Computed values

1. anatase TiO2 [I41/amd], Mn on Ti's site, net spin 4 μB at charge -1 and 5 μB at charge -2: DD-r2SCAN (remark: a lower electronic state was found; such values missed their lab check) optical ionization energy (vertical) for electron detrapping from charge -2 2.16 eV
2. monoclinic ZrO2 [P21/c], C on O's site, on the O site with 3 Zr neighbours at a mean 2.09 Å, net spin 1 μB at charge +3 and 2 μB at charge +2: HSE (remark: it has rearranged away from the named sites; one charge is never the lowest (negative U); the spin is unsure; such energies were too low in their lab check) optical ionization energy (vertical) for electron detrapping from charge +2 4.27 eV
3. ordered Hf₀.₅Zr₀.₅O₂ [Pc], Hf-site Ti, net spin 1 μB at charge -1 and 2 μB at charge -2: HISS (remark: such values missed their lab check) optical ionization energy (vertical) for electron detrapping from charge -2 1.92 eV